Calculated properties

Task: estimate the r²SCAN result for AlBePt₂ (space group Fm-3m).
Answer: net magnetic moment μ 0.00 Bohr magnetons per atom

Q: What does LDA give for La₃N₆Nb₂ (space group I4/mmm)?
A: The net magnetic moment μ is 0.00 Bohr magnetons per atom.

Task: estimate the r²SCAN result for COs₂ScSi (space group Cmcm).
Answer: net magnetic moment μ 0.00 Bohr magnetons per atom

Task: estimate the HSE06+D3 result for BiBrO₂Pb (space group Cmcm).
Answer: net magnetic moment μ 0.00 Bohr magnetons per atom

Q: What does r2SCAN+rVV10 give for BrScSi (space group P-3m1)?
A: The net magnetic moment μ is 0.00 Bohr magnetons per atom.

Q: What does r²SCAN give for Ge₂PtRh (space group P2₁/c)?
A: The net magnetic moment μ is 0.00 Bohr magnetons per atom.

Task: estimate the r²SCAN result for BeLa₄Ni (space group Amm2).
Answer: net magnetic moment μ 0.12 Bohr magnetons per atom

Task: estimate the r²SCAN result for AcCoSb₂ (space group P4/nmm) (remark: the magnetic order is undecided).
Answer: net magnetic moment μ 0.00 Bohr magnetons per atom

Q: What does r²SCAN give for Ag₅CuPd₂ (space group P4/mmm)?
A: The net magnetic moment μ is 0.00 Bohr magnetons per atom.

Q: What does r2SCAN+U give for NiO₃Sr (space group C2/m)?
A: The net magnetic moment μ is 0.00 Bohr magnetons per atom.

Task: estimate the r²SCAN result for F₆LiRb₂Y (space group Fm-3m).
Answer: net magnetic moment μ 0.00 Bohr magnetons per atom

Q: What does r2SCAN+rVV10 give for Bi₂CuKTe₄ (space group P2/m)?
A: The net magnetic moment μ is 0.00 Bohr magnetons per atom.